| Compound | System | Theory | Remark | Result |
|---|---|---|---|---|
| SiBr4 adsorbed on Ir(111), with a quarter layer of O in fcc hollows (2×2) | coverage 0.98 per nm², intact | r2SCAN+rVV10 | not checked against measurements; at best metastable, as a reacted form is lower in r2SCAN+rVV10 | adsorption energy (negative if bound) -1.78 eV |
| adsorbed SiF₂I₂ on silicon-terminated MoSi₂(101̄1) (hexagonal polymorph) | - | optB88-vdW//rev-vdW-DF2 | the same calculation in rev-vdW-DF2 missed its lab check | adsorption energy E_ads (negative = bound) -0.66 eV; formation energy relative to HF(g), SiH₄(g), HI(g) and H₂(g) -4.56 eV |
| Hf(OEt)4 adsorbed on TiN(111), with a full layer of NH in the places of the next N | undissociated, 0.68 molecules/nm² | vdW-DF2 | not checked against measurements; an idealized termination; counts from the monomer, though the vapour can be largely dimers | adsorption energy (negative if bound) -0.51 eV |
| ethanethiol/Co(0001) adsorption system with a bare substrate surface | undissociated, 1.19 molecules/nm² | vdW-DF2 | the same calculation in r2SCAN+rVV10 missed its lab check; at best metastable, as a reacted form is lower in r2SCAN+rVV10 | adsorption energy (negative if bound) -0.55 eV |
| Si(nPr)Cl3 adsorbed on hydroxylated monoclinic HfO2(-111), with 2.3 terminal OH and 2.3 bridging OH per nm² | coverage 0.76 per nm², intact | ωB97M-V//r2SCAN+rVV10 | not checked against measurements; at best metastable, as a reacted form is lower in r2SCAN+rVV10 | adsorption energy (negative if bound) -1.51 eV |
| WO2Cl2 adsorbed on bare Cu(111) | coverage 1.14 per nm², intact | rev-vdW-DF2 | the same calculation in r2SCAN+rVV10 missed its lab check; at best metastable, as a reacted form is lower in r2SCAN+rVV10 | adsorption energy (negative if bound) -0.52 eV |
| Ga(NMe2)3 adsorbed on hydroxylated wurtzite ZnO(10-10), with 3.0 terminal OH, 3.0 bridging OH and 3.0 H2O per nm² | undissociated, 0.75 molecules/nm² | r2SCAN+rVV10 | not checked against measurements; counts from the monomer, though the vapour can be largely dimers; at best metastable, as a reacted form is lower in r2SCAN+rVV10; a bond of the surface opens | adsorption energy (negative if bound) -1.72 eV |
| SiMe3(NHSiMe3) adsorbed on Si(100)-(2×1), with one NH2 and one H on each dimer, and every NH2 on the same side of the row | undissociated, 0.85 molecules/nm² | r2SCAN+rVV10 | not checked against measurements | adsorption energy (negative if bound) -0.64 eV |
| MoO₂F₂ adsorbed on the Mo (321) facet | - | RPBE//rev-vdW-DF2 | the same calculation in rev-vdW-DF2 missed its lab check; some starts fell apart, so it may be short-lived | adsorption energy E_ads (negative = bound) -3.37 eV; ΔE_form (ref. Mo(s), HF(g), H₂O(g), H₂(g)) -4.09 eV |
| Mo(CO)₆ on bare CoSi₂(111) terminated by a Si-Co-Si trilayer | undissociated, 0.91 molecules/nm² | r2SCAN+rVV10 | not checked against measurements; at best metastable, as a reacted form is lower in r2SCAN+rVV10 | adsorption energy (negative if bound) -0.65 eV |
| hexafluorobutadiene adsorbed on a free monolayer of MoS2, with one top S in 16 missing | undissociated, 0.72 molecules/nm² | HSE06-D3//r2SCAN+rVV10 | not checked against measurements | adsorption energy (negative if bound) -0.51 eV |
| SiBrI₃ adsorbate on TaSi₂(101̄2), Si-terminated | - | r2SCAN+rVV10//rev-vdW-DF2 | the same calculation in rev-vdW-DF2 missed its lab check; some starts fell apart, so it may be short-lived | adsorption energy E_ads (negative = bound) -0.72 eV; formation energy relative to HBr(g), SiH₄(g), HI(g) and H₂(g) -3.56 eV |